DFT results

According to spin-polarised G0W0@HSE06 (with PBE+U's spin-orbit coupling added), cubic RbNiF3 [Pm-3m] has an exchange splitting of the conduction band minimum from G0W0 on top of HSE06 including spin-orbit coupling of 0.00 eV, a SOC-corrected G₀W₀ bandgap (HSE06 starting point) of 8.85 eV and an onset of unoccupied d states measured from E_C (G0W0+SOC, HSE06 starting point) of 0.00 eV.
At the spin-polarised G0W0@HSE06 (with PBEsol+U's spin-orbit coupling added) level, RbLiMnO2 [Amm2] shows an exchange splitting of the conduction band minimum from G0W0 on top of HSE06 including spin-orbit coupling of 0.00 eV, a SOC-corrected G₀W₀ bandgap (HSE06 starting point) of 2.78 eV and an onset of unoccupied d states measured from E_C (G0W0+SOC, HSE06 starting point) of 2.01 eV.